(001)-oriented GdFeO3-type SrRuO3 surface, 11.2 Å film by DFT-r2SCAN -> near-Fermi-level density of states (DOS, window half-width ≈ 0.2 eV) 0.247 states/eV per atom, spin polarization around the Fermi energy -98.77 %